Computed values

When ordered PtSi0.75Ge1.25 (P-43m) is calculated with HSE06 hybrid DFT (remark: doubtful), the mixing energy relative to PtSi2 and PtGe2 in the Fm-3m structure is 29.05 meV atom⁻¹.